Calculated properties

| crystal | space group | system | functional | result |
|---|---|---|---|---|
| Sn2GeSe3 | P3m1 | - | EV93 | hole conductivity effective mass (directional harmonic mean) 0.227 m₀ |
| Li4SrBi2 | R-3m | (11-20) surface, 9.5 Å film | HSE | E_vac − E_VBM 4.03 eV |